DFT results

Ba2NiRhO6 in R-3m by r2SCAN+U → heat of formation -1.91 eV per atom